First-principles data

When a surface W atom (bonded to 10 W, and to F of the adsorbate; 0.1 Å above the adsorbate-free surface's top heavy atom; one of 4 alike) beside reacted F2 (split into 2 × F (on W)) on clean W(110) surface (at a coverage of 0.88/nm²) is calculated with RPBE ΔSCF on r²SCAN+rVV10 geometries (remark: its lab check passed, but had no case like this; other products may be lower), the W 4f7/2 core-level binding energy (CLBE, Fermi-level reference, aligned to one measured peak) is 31.43 eV and the W 4f7/2 CLS relative to the substrate component is 0.04 eV.